Calculated properties

protolytic elimination of HCl from Mo(NH₂)₂Cl₃ + NH₃ to form Mo(NH₂)₃Cl₂ in the gas phase
functional: ωB97M-V//ωB97X-D3(BJ)
remark: this method missed its lab check on transition metals' reaction enthalpies
ΔH_rxn at 298 K: 22.2 kJ/mol
molar Gibbs energy change on reaction at 100 °C and a pressure of 1 bar: 25.0 kJ/mol
molar Gibbs energy change on reaction at 200 °C and a pressure of 1 bar: 25.4 kJ/mol
molar Gibbs energy change on reaction at 300 °C and a pressure of 1 bar: 25.6 kJ/mol
molar Gibbs energy change on reaction at 400 °C and a pressure of 1 bar: 25.6 kJ/mol

a-InGaZnO (In:Ga:Zn = 10:1:1), O atom (neighbours In at 2.13 Å (which has 5 O), In at 2.20 Å (4 O), In at 2.23 Å (6 O), In at 2.36 Å (6 O); 3.44 Å from the defect) at an O vacancy holding one H (charge 0; as H on metal; the missing O was bonded to 4 In; nearest metals In at 1.9 Å, In at 2.0 Å, In at 2.5 Å, In at 2.9 Å and In at 4.1 Å)
functional: r2SCAN
remark: a learned potential made the glass; it may ionize in a larger cell; this form is never the stable one in HSE06
s-channel spin population in the atom's projector augmented-wave sphere: 0.006 electrons
n_p↑ − n_p↓ within the atomic PAW sphere: 0.043 electrons

wurtzite AlN with Mg on 8.33% of the cation sites and Ti on 8.33% of the cation sites, (0001) film at +3% biaxial strain, one quasi-random Al40Mg4Ti4N48 cell, lowest unconstrained path found for polarization reversal in 48 formula units
functional: LDA
remark: not checked against measurements
polarisation switching barrier: 64.7 meV per formula unit

ordered Hf₀.₅Zr₀.₅O₂ (space group P2₁), point defect Au_Hf, ordered alloy
functional: HSE06
d_min(Au–O), q = +1: 1.97 Å
Au dopant offset from the lattice site at q = +1: 0.33 Å
d_min(Au–O), q = 0: 1.99 Å
Au dopant offset from the lattice site at q = 0: 0.30 Å
d_min(Au–O), q = -1: 1.98 Å
Au dopant offset from the lattice site at q = -1: 0.27 Å

clean (010) surface of β-Ga₂O₃, Cl atom (bonded to 2 Ga of the surface) of the adsorbed product of the step TiCl4 → TiCl3* + Cl*, coverage = 0.73/nm2
functional: PBEsol ΔSCF on r2SCAN+rVV10 geometries
remark: not checked against measurements; the surface is metastable, as it has a lower form; the product may have lower forms
Cl 2p3/2 core-level shift (CLS) from the line of Cl bound to Ti in gas-phase TiCl₄: -0.69 eV

bare α-Al2O3(1-102), surface Al atom (bonded to 5 O, and to N of the adsorbate; 0.2 Å below the adsorbate-free surface's top heavy atom) beside intact adsorbed pyridine, coverage 0.82 per nm²
functional: r2SCAN ΔSCF on r2SCAN+rVV10 geometries
remark: its calibration, in a metal, may not carry over
E_B(Al 2p3/2) (adsorbate-free surface E_vac = 0, calibrated to one experimental line): 79.07 eV

Mo (space group Im3̄m), W_Mo + N_i defect complex, 4.85 Å pair in a 108-site cell, 1 host atom common to both first shells, N–Mo coordination number 6
functional: PBEsol on rescaled r2SCAN geometries
remark: not checked against measurements
pair binding energy (positive when binding is favorable): 0.009 eV

atomic Mo on Si-terminated Mo₃Si(110) with 11.8 Si per nm² preadsorbed, in-plane cell area 1.35 nm²
functional: optB88-vdW//rev-vdW-DF2
remark: the same calculation in rev-vdW-DF2 missed its lab check on clean surfaces; the surface itself rearranges
E_f vs. bulk Mo: 0.40 eV
adsorption energy penalty vs. the clean surface (positive = weaker binding): -0.79 eV